DFT results

Within PBE, TaSiC2 (P3m1) (+2.25% biaxial (0001) strain at constant perpendicular cell length) is found to have a mean distance to the nearest neighbour of 1.999 Å, a shortest distance from Ta to its first shell of neighbours of 2.052 Å and a longest distance from Ta to its first shell of neighbours of 2.195 Å.
In the lab, TiCu (amorphous) shows a Poisson's ratio of 0.36 (293 K). In the lab, TiCu (amorphous) shows a Young's modulus of 98.1 GPa. B2 TiCu (Pm-3m) was studied in PET-OMat-S (machine-learned potential), where its shear modulus (Hill average) equals 36.97 GPa, its Young's modulus (Hill average) equals 100.8 GPa, its elastic constant C11 equals 143.6 GPa, its elastic constant C12 equals 112.7 GPa, its elastic constant C44 equals 65.45 GPa and its Poisson's ratio (Hill average) equals 0.363.